First-principles data

| crystal | symmetry | system | experiment | method | result |
|---|---|---|---|---|---|
| ThOs2B2 | Fddd | - | - | DFT-r2SCAN | density 13.89 g/cm³; energy above competing phases -93 meV/atom; cohesive energy 7.49 eV/atom; states at Fermi level 0.27 per eV per atom |
| Hg3ZnS4 | P-43m | - | - | derived from DFT (r²SCAN) | band gap of the r2SCAN run from which G0W0 starts 0.44 eV |
| MnTiO3 | R3c | - | - | r²SCAN+U | ideal shear strength of the (001) planes along a 7.28 GPa; shear strain at the peak stress 22 % |
| SrV2H6 | P6/mmm | - | - | DFT-r2SCAN | shear modulus 37 GPa; Young's modulus 90 GPa |
| Sr2(CN2)F2 | P-3m1 | - | - | r²SCAN+rVV10, harmonic | lowest optical phonon at Γ (negative if imaginary) by r2SCAN 68 cm⁻¹; highest phonon at Γ without the LO shift by r2SCAN 2120 cm⁻¹; lowest phonon among the waves that double the cell (negative if imaginary) by r2SCAN -5 cm⁻¹; top of the phonon spectrum by r2SCAN 2185 cm⁻¹ |
| Hf2(CN2)N2 | P-3m1 | (01-11) face | - | r²SCAN+rVV10 | ionization energy 5.76 eV |
| ScHf5N6 | C2/m | - | - | DFT-r2SCAN | density 12.26 g/cm³; energy above competing phases 14 meV/atom; cohesive energy 7.35 eV/atom; states at Fermi level 0.28 per eV per atom |
| YHfNi | P4/nmm | - | - | the RPA on the bulk modulus (on r²SCAN's orbitals) | bulk modulus by the RPA 95.3 GPa |
| double perovskite Sr2YOsO6 | - | - | - | DFT-r2SCAN | volume 13.8 Å³ per atom |
| scheelite-type KRuO4 | - | - | density = 3.32 g/cm³ | DFT-r2SCAN | density 3.37 g/cm³; energy above competing phases -17 meV/atom; cohesive energy 4.31 eV/atom |
| Zr2MnFe3 | P63/mmc | (11-20) surface | - | DFT-r2SCAN | surface energy 2.34 J/m² |
| CaMg2P2 | P-3m1 | - | - | r²SCAN+rVV10 | magnetic moment 0.00 μB per atom |